First-principles data

Within DFT-HSE06, V5Zn (Cmmm, #65) is found to have a density of states within about 0.4 eV of the Fermi level of 0.637 states/eV per atom.

Within LAK, HfPd2Al (P4/mmm) is found to have a density of states within about 0.4 eV of the Fermi level of 0.659 states/eV per atom and an energy relative to the Fm-3m structure of 97.27 meV/atom.

HfWSi (P4/nmm) was studied in DFT-PBEsol, where its density of states within about 0.4 eV of the Fermi level equals 0.556 states/eV per atom and its highest zone-centre vibration of the computed cell equals 375.1 cm⁻¹.

Within DFT-PBEsol, Mg2NiSc2 (Fmmm, #69) is found to have a density of states within about 0.4 eV of the Fermi level of 0.703 states/eV per atom.

ZrAl2 (P6/mmm) was studied in DFT (LDA), where its density of states within about 0.4 eV of the Fermi level equals 0.452 states/eV per atom and its highest zone-centre vibration of the computed cell equals 419.2 cm⁻¹.

Co6HfSc4Zr (I4/mmm, #139) was studied in vdW-DF2, where its density of states within about 0.4 eV of the Fermi level equals 0.595 states/eV per atom, its spin polarisation near the Fermi level equals 19.87 % and its largest spin moment on one atom equals 0.700 μB.

Within AM05, Cr2MnTe4 (P-1, #2) is found to have a density of states within about 0.4 eV of the Fermi level of 0.577 states/eV per atom and a largest spin moment on one atom of 3.629 μB.

AgMgPd2 (C2/m, #12) was studied in DFT (LDA), where its density of states within about 0.4 eV of the Fermi level equals 0.343 states/eV per atom.

Ca2MgPd2 (C2/m, #12) was studied in SOGGA, where its density of states within about 0.4 eV of the Fermi level equals 0.419 states/eV per atom.

Within HISS, GeMg4Mn4Si3 (I4mm, #107) (uniaxial strain ε = +0.5% along [110]) (remark: not the ground state) is found to have a density of states within about 0.4 eV of the Fermi level of 0.235 states/eV per atom, a spin polarisation near the Fermi level of -16.80 % and a largest spin moment on one atom of 4.352 μB.

Within r2SCAN+SOC, Hf3ScTi4P4 (I4mm) is found to have a density of states within about 0.4 eV of the Fermi level of 0.511 states/eV per atom.

Within DFT-r2SCAN, CTi2Zr (C2/m, #12) is found to have a density of states within about 0.4 eV of the Fermi level of 0.856 states/eV per atom and a highest zone-centre vibration of the computed cell of 619.6 cm⁻¹.

Al3MnRh2 (P4/mmm, #123) was studied in DFT-HSE06, where its density of states within about 0.4 eV of the Fermi level equals 0.250 states/eV per atom, its spin polarisation near the Fermi level equals -29.79 % and its largest spin moment on one atom equals 3.667 μB.

Within DFT-HSE06, GaNbZr (I4/mmm, #139) is found to have a density of states within about 0.4 eV of the Fermi level of 0.636 states/eV per atom.

Sc3Os2Au (P4/mmm) was studied in DFT-PBEsol, where its density of states within about 0.4 eV of the Fermi level equals 0.447 states/eV per atom and its highest zone-centre vibration of the computed cell equals 334.7 cm⁻¹.

InMg2SnSr (Fmm2, #42) was studied in vdW-DF-cx, where its density of states within about 0.4 eV of the Fermi level equals 0.282 states/eV per atom.

Bi3La3Se2TeY3 (Cm, #8) was studied in rVV10, where its density of states within about 0.4 eV of the Fermi level equals 0.492 states/eV per atom.

Nb8Ni3Ru (C2/m, #12) (biaxially strained by -3% in the (001) plane) was studied in N12, where its density of states within about 0.4 eV of the Fermi level equals 1.002 states/eV per atom, its energy relative to the unstrained cell equals 24.59 meV/atom and its mean in-plane stress, positive in tension equals -7.665 GPa.

Within DFT (LDA), niobium(IV) oxide (C2/m, #12) is found to have a density of states within about 0.4 eV of the Fermi level of 0.376 states/eV per atom.

Co2Si3V (P-4m2, #115) was studied in MVS, where its density of states within about 0.4 eV of the Fermi level equals 0.433 states/eV per atom.

Within r2SCAN+SOC, Nb4Pt (I4/m, #87) is found to have a density of states within about 0.4 eV of the Fermi level of 0.820 states/eV per atom.

Within r2SCAN-L, InO4W (P2_1/c, #14) (-3.6% [100] uniaxial strain, lateral dimensions fixed) is found to have a density of states within about 0.4 eV of the Fermi level of 0.398 states/eV per atom.

N6TiVZr4 (P3m1, #156) was studied in DFT-r2SCAN, where its density of states within about 0.4 eV of the Fermi level equals 0.442 states/eV per atom.

AlCNTi3 MAX phase (P-3m1, #164) was studied in SCAN+rVV10, where its density of states within about 0.4 eV of the Fermi level equals 0.396 states/eV per atom.